Computed values

a single In adatom on bare ZrN(100) by transition-state theory on r2SCAN+rVV10 (remark: this method missed its lab check on barriers; the program warned about an electronic state) => rate per path of hopping in the easiest direction (25 °C) 14 s⁻¹, rate per path of hopping in the easiest direction (100 °C) 2500 s⁻¹, rate per path of hopping in the easiest direction (250 °C) 920000 s⁻¹, rate per path of hopping in the easiest direction (400 °C) 2.4e+07 s⁻¹
Al(Me-amd)(C2H5)2* dissociation into Al(Me-amd)(C2H5)* and C2H5* on Al/Ru-terminated RuAl(110), Me-amd: N,N'-dimethylacetamidinate by r2SCAN+rVV10//rev-vdW-DF2 (remark: this method puts whole depositions too far uphill; the slab's lower magnetic state isn't used) => reaction energy (each species adsorbed separately) -0.38 eV
Al(CH3CH(CH2)CH3)3 adsorbed on Al/Ni-terminated NiAl(110) precovered with 1.2 iPr-amd per nm², 1.64 nm² cell, iPr-amd: N,N'-diisopropylacetamidinate by RPBE//rev-vdW-DF2 (remark: the same calculation in rev-vdW-DF2 missed its lab check on clean surfaces; it may split as it lands) => adsorption energy (negative if bound) 1.03 eV
α-Al2O3 [R-3c], interstitial silver (Ag_i), minimum-energy configuration at every charge state by HSE06 (remark: the same atoms are lower as another defect; the supercell may bias an open shell's anisotropy; not checked against measurements) => transition level above the valence band top at a hydrostatic volume change of -1.5% (+3/+2) 0.980 eV, transition level above the valence band top at a hydrostatic volume change of +1.5% (+3/+2) 1.064 eV, transition level above the valence band top at -2% biaxial strain in the (001) plane (+3/+2) 0.915 eV, transition level above the valence band top at +2% biaxial strain in the (001) plane (+3/+2) 0.908 eV, transition level above the valence band top at -1% strain under uniaxial stress along [100] in the most favourable orientation (+3/+2) 0.988 eV, transition level above the valence band top at +1% strain under uniaxial stress along [100] in the most favourable orientation (+3/+2) 0.977 eV
β-Si3N4, carbon on the silicon site (C_Si), M_tot = 1 μ_B at q = -1, M_tot = 0 μ_B at q = -2 by HISS (remark: one charge is never the lowest (negative U); such values missed their lab check) => vertical photoionization energy (electron release from charge -2) 3.95 eV, vertical emission energy if radiative (hole capture at charge -2) 2.67 eV, vertical photoionization energy (hole release from charge -1) 6.59 eV
elementary step CHCHC(ad) → CHC(ad) + CH(ad) on HfSi(210) terminated by Si atoms (axis order b < c < a) by rev-vdW-DF2 (remark: not checked against measurements) => reaction energy (each species adsorbed separately) 0.70 eV
reaction H2* → 2 H* on Ru(0001) precovered with 1.9 hfac per nm², 1.59 nm² cell, hfac: hexafluoroacetylacetonate by RPBE//rev-vdW-DF2 => activation barrier from the adsorbed reactant 0.09 eV, reverse activation barrier from the separately adsorbed products 1.01 eV, energy of the transition state relative to the gas-phase reactant -0.15 eV
O at an interstitial site near the interface between (11-20)-oriented 4H-SiC and its SiO2 overlayer, 1.0 Å from interface 2 in a-SiO2, bonded to 2 Si for q = +2 and to 2 Si for q = -2 by HSE06 (remark: one site in one model; includes a wider rearrangement of the stack; the defect moves or rebonds away from this site; its depth differs with its charge; this method missed its lab check; includes rebonding) => vertical level above valence band of 4H-SiC (charge 0 to +1) -0.01 eV, relaxation energy after the vertical transition (charge 0 to +1) 2.11 eV, mass-weighted displacement ΔQ between the charge states (+1/0) 13.1 amu^½ Å
Si-I, arsenic-arsenic pair (As_Si–As_Si), M_tot = 0 μ_B at q = +2, M_tot = 1 μ_B at q = +1 by HISS (remark: the pair isn't bound at some charges) => mass-weighted displacement ΔQ between the charge states (+2/+1) 2.05 amu^½ Å, largest displacement of an atom between the charge states (+2/+1) 0.13 Å
amorphous In-Zn oxide (In:Zn = 5:1), H atom (neighbours In at 1.80 Å (which has 4 O); nearest O at 2.40 and 2.69 Å; H at 1.46 Å) at two interstitial H from a split H2 (charge 0; as one H on metal and a hydroxyl; the metals nearest to either H are In at 1.8 Å, Zn at 2.3 Å, In at 2.6 Å, In at 2.8 Å and In at 3.2 Å) by r2SCAN (remark: such values missed their lab check, which had only other elements; a learned potential made the glass) => quadrupole coupling C_Q of ²H 0.043 MHz, field-gradient asymmetry η 0.42
α-cristobalite SiO2(101) terminated by 4.9 non-geminal single silanol groups per nm², reaction O-Cu(dmap)* + H2O → O-Cu(OH)* + Hdmap (co-reactant's ligand exchange; following O-H* + Cu(dmap)2 → O-Cu(dmap)* + Hdmap; the grafted Cu is bonded to one O and one OH of the surface; dmap = 1-dimethylamino-2-propoxo), 1.63 nm² slab cell by transition-state theory on RPBE//r2SCAN+rVV10 (remark: r2SCAN+rVV10 missed its lab check on barriers; the products lie above the transition state; the reference surface relaxed to a lower form) => log10 of the rate of crossing the barrier in s⁻¹ (from the gas at 1 Torr, per free site, 100 °C) -5.4, log10 of the rate of crossing the barrier in s⁻¹ (from the gas at 1 Torr, per free site, 200 °C) -3.8, log10 of the rate of crossing the barrier in s⁻¹ (from the gas at 1 Torr, per free site, 300 °C) -2.8, log10 of the rate of crossing the barrier in s⁻¹ (from the gas at 1 Torr, per free site, 400 °C) -2.1, log10 of the rate constant of crossing the barrier in s⁻¹ (from the adsorbed state, 100 °C) 1.6, log10 of the rate constant of crossing the barrier in s⁻¹ (from the adsorbed state, 200 °C) 3.9
gas-phase dissociation Co(vtms)(CO)2(NO)⁺ → Co(vtms)(CO)(NO)⁺ (rearranged) + CO, vtms: vinyltrimethylsilane by ωB97M-V//ωB97X-D3(BJ) (remark: not checked against measurements; far from the other functionals; spin-contaminated) => dissociation energy at 0 K 0.72 eV
InSb (F-43m) with Si replacing 3.12% of the In atoms (4.5×10²⁰ cm⁻³), ordered neutral dopants, r2SCAN+rVV10 lattice parameters of the pristine host, spin-orbit coupling neglected by r2SCAN (remark: the same calculation in HSE06 missed its lab check) => calculated change in the band gap (undoped host with as many electrons in jellium) -0.002 eV
shorted metal-ferroelectric-metal structure of Pca2_1 Hf0.5Zr0.5O2(001) with W(110) as top and bottom electrodes, 8-cation-layer monodomain film, cation-ordered, sharp interfaces, bcc W electrodes strained to the film lattice, 1/2 excess H per terminal cation at the top interface, P referenced to cubic fluorite and directed toward the top electrode by PBEsol on r2SCAN+rVV10 geometries (remark: not checked against measurements) => out-of-plane electric field in the film (negative if it opposes the polarization) 1.7 MV/cm
rhombohedral LaAlO3 [R-3c], Sb on Al's site, net spin 0 μB at charge +2 and 1 μB at charge +1 by DD-r2SCAN + one-dimensional multiphonon theory with HSE06 coupling (remark: one charge is never the lowest (negative U); from an extrapolated curve; other routes probably dominate; such values missed their lab check badly, and real capture can be far faster) => direct multiphonon capture cross-section at 300 K (electron capture at charge +2) 5.8e-20 cm²
metal-insulator-metal stack (monoclinic HfO2(001), Ti3AlC(001) electrodes), added Si atom (bonded to 4 O at 1.63 to 1.67 Å; 2.9 Å into the monoclinic HfO2(001) from the electrode's outer plane) at Si on Hf's site (2.9 Å into the monoclinic HfO2(001) from the electrode's outer plane) in a stack by r2SCAN ΔSCF (remark: atoms' shifts narrowly missed their lab check; one small model of the interface; the stack's own moments are left out; the oxide's binding energies are probably too high) => core-level Si 2p binding energy (from the Fermi level, calibrated to one measured line) 103.64 eV